Co2 In1 Lu6 (space group Immm)
functional: r²SCAN
elongation of the equilibrium shape: 1.17
flatness of the equilibrium shape: 1.01
share of the equilibrium shape on its main form of face: 19 %
mean surface energy of the equilibrium shape: 1.33 J/m²
formation energy of a 5 nm particle: -0.017 eV per atom
sphericity of the equilibrium shape: 0.96

Ni1 P1 W1 (space group P-62m)
functional: r²SCAN
elongation of the equilibrium shape: 1.01
flatness of the equilibrium shape: 1
mean surface energy of the equilibrium shape: 1.78 J/m²
formation energy of a 5 nm particle: -0.181 eV per atom
sphericity of the equilibrium shape: 0.94

Sb2AsSe2 (space group C2/m)
functional: r2SCAN+rVV10
elongation of the equilibrium shape: 1.15
flatness of the equilibrium shape: 1.69
share of the equilibrium shape on its main form of face: 40 %
mean surface energy of the equilibrium shape: 0.42 J/m²
formation energy of a 5 nm particle: -0.104 eV per atom
sphericity of the equilibrium shape: 0.871

As1 Lu1 Te1 (space group Pnma)
functional: r²SCAN
elongation of the equilibrium shape: 1
flatness of the equilibrium shape: 3.036
share of the equilibrium shape on its main form of face: 58 %
mean surface energy of the equilibrium shape: 0.32 J/m²
formation energy of a 5 nm particle: -1.101 eV per atom
sphericity of the equilibrium shape: 0.72

Pt4 Ta1 (space group I4/m)
functional: r2SCAN+rVV10
elongation of the equilibrium shape: 1.01
flatness of the equilibrium shape: 1
share of the equilibrium shape on its main form of face: 59 %
mean surface energy of the equilibrium shape: 2.37 J/m²
formation energy of a 5 nm particle: -0.307 eV per atom
sphericity of the equilibrium shape: 0.94

cubic perovskite SrCrO3 (space group Pm-3m)
functional: r²SCAN
elongation of the equilibrium shape: 1
flatness of the equilibrium shape: 1
share of the equilibrium shape on its main form of face: 100 %
mean surface energy of the equilibrium shape: 0.756 J/m²
formation energy of a 5 nm particle: -2.611 eV per atom
sphericity of the equilibrium shape: 0.95

D0a Cu3Al
functional: r²SCAN
elongation of the equilibrium shape: 1.08
flatness of the equilibrium shape: 1.01
mean surface energy of the equilibrium shape: 1.549 J/m²
formation energy of a 5 nm particle: -0.050 eV per atom
sphericity of the equilibrium shape: 0.93

Al3 Ni2 Y1 (space group P6/mmm)
functional: r²SCAN
elongation of the equilibrium shape: 1.04
flatness of the equilibrium shape: 1
share of the equilibrium shape on its main form of face: 30 %
mean surface energy of the equilibrium shape: 1.745 J/m²
formation energy of a 5 nm particle: -0.475 eV per atom
sphericity of the equilibrium shape: 0.97